BaMg9Ga2 (space group I41/amd)
functional: r2SCAN
nearest neighbours (Mg–Ga): 2.89 Å
nearest neighbours (Ba–Mg): 3.75 Å

monoclinic Tl<sub>2</sub>HgPuSe<sub>4</sub> (space group P2/m)
functional: r2SCAN+rVV10
nearest neighbours (Hg–Se): 2.83 Å
nearest neighbours (Pu–Se): 2.84 Å
nearest neighbours (Tl–Se): 3.16 Å

orthorhombic SrAg<sub>10</sub>Ga<sub>2</sub> (space group Fmmm)
functional: r2SCAN
nearest neighbours (Ag–Ag): 2.69 Å
nearest neighbours (Ga–Ga): 2.69 Å
nearest neighbours (Ag–Ga): 2.72 Å
nearest neighbours (Sr–Ag): 3.37 Å

Y3Ir2In4 (space group P-6)
functional: r2SCAN
nearest neighbours (Ir–In): 2.77 Å
nearest neighbours (Y–Ir): 2.92 Å
nearest neighbours (In–In): 2.96 Å

monoclinic Y<sub>2</sub>ScNi<sub>2</sub> (space group C2/m)
functional: r2SCAN
nearest neighbours (Ni–Ni): 2.57 Å
nearest neighbours (Sc–Ni): 2.60 Å
nearest neighbours (Y–Ni): 2.77 Å

monoclinic Sc<sub>6</sub>IrGa<sub>3</sub> (space group P2<sub>1</sub>/m)
functional: r2SCAN
nearest neighbours (Sc–Ir): 2.68 Å
nearest neighbours (Sc–Ga): 2.77 Å

orthorhombic YNi<sub>4</sub>Ge (space group Cmmm)
functional: r2SCAN
nearest neighbours (Ni–Ge): 2.41 Å
nearest neighbours (Y–Ni): 2.77 Å

tetragonal BaPt<sub>2</sub>Au<sub>4</sub> (space group I4/mmm)
functional: r2SCAN
nearest neighbours (Pt–Pt): 2.77 Å
nearest neighbours (Au–Au): 2.78 Å
nearest neighbours (Ba–Au): 3.04 Å